Computed values

r²SCAN run on α-yttrium disilicate [P1̄, no. 2], (010) surface plane, outermost layer O (out of 3 O), subsurface O, 2 O (out of 3 O) and Si finished: outward shift δz of outer O atoms with respect to mid-slab = -0.73 Å